Computed values

CoPtCu(112̄0) surface in P3m1, no. 156, 5.3 Å thick film; r²SCAN (remark: doubtful: it includes the strain energy of another functional's geometry); specific surface energy 1.88 J m⁻²